Computed values

compound	symmetry	theory	result
GaAu6Pd	I4/mmm, #139	DFT (PBEsol)	density of states within about 0.2 eV of the Fermi level 0.303 states/eV per atom; shear modulus (Hill average) 30.37 GPa; Young's modulus (Hill average) 85.90 GPa; elastic constant C11 197.8 GPa; elastic constant C12 167.6 GPa; elastic constant C13 149.4 GPa
Al6P3AsSb2	P3m1, #156	evGW@r2SCAN	theoretical smallest direct gap 1.695 eV